Calculated properties

Formula	Symmetry	Case	Theory	Result
beta-Ag2Te	P21/c	+3% shear strain between [010] and [100]	PET-OMAD-S (machine-learned potential)	total energy per atom referenced to zero strain 1.044 meV per atom; shearing stress 0.512 GPa
FeSi-type RuSi	P2_13	+1.5% biaxial strain in the (001) plane, other dimensions held	CHGNet 0.3.0 (machine-learned potential)	total energy per atom referenced to zero strain 4.586 meV per atom; average in-plane stress (tensile positive) 3.503 GPa
Ti3VSi4	Pmmm	+3% biaxial strain in the (010) plane, other dimensions held	GGA-PBE	total energy per atom referenced to zero strain 27.48 meV per atom; average in-plane stress (tensile positive) 9.520 GPa
GeSi5C6	P3m1	-1.5% biaxial strain in the (0001) plane	SevenNet-l3i5 (machine-learned potential)	total energy per atom referenced to zero strain 7.851 meV per atom; average in-plane stress (tensile positive) -7.929 GPa
Zn2PCl	P3m1	-2.4% biaxial strain in the (0001) plane	DFT-LDA	total energy per atom referenced to zero strain 13.10 meV per atom; average in-plane stress (tensile positive) -4.188 GPa
Ga3PAs2	Imm2	-0.75% uniaxial strain along [001]	GGA-PBE	total energy per atom referenced to zero strain 0.321 meV per atom; longitudinal stress in uniaxial tension (+) or compression (−) -0.602 GPa
In6PAs4Sb	R3	+1% uniaxial strain along [1-100]	GGA-PBE	total energy per atom referenced to zero strain 0.488 meV per atom; longitudinal stress in uniaxial tension (+) or compression (−) 0.614 GPa
ZrSn3S8	-	2D slab, +1.5% uniaxial strain in its plane, at right angles to a shortest lattice vector	MACE-MPA-0 (machine-learned potential)	total energy per atom referenced to zero strain 1.749 meV per atom; σ2D (uniaxial, tensile positive) 0.920 N/m
ScAlO3	Cm	-1.5% biaxial strain in the (100) plane	PET-OMat-S+D3(BJ) (machine-learned potential)	total energy per atom referenced to zero strain 3.425 meV per atom; average in-plane stress (tensile positive) -3.239 GPa
In4PBi3	Amm2	+1% uniaxial strain along [010], other dimensions held	MACE-MPA-0 (machine-learned potential)	total energy per atom referenced to zero strain 0.482 meV per atom; longitudinal stress in uniaxial tension (+) or compression (−) 0.529 GPa
spinel CdGa2O4	Fd-3m	+2% uniaxial strain along [110], other dimensions held	PET-MAD-S 1.6 (machine-learned potential)	total energy per atom referenced to zero strain 3.779 meV per atom; longitudinal stress in uniaxial tension (+) or compression (−) 5.286 GPa
La2ScAlO6	R-3	-0.8% biaxial strain in the (0001) plane	GGA-PBE	total energy per atom referenced to zero strain 1.841 meV per atom; average in-plane stress (tensile positive) -2.900 GPa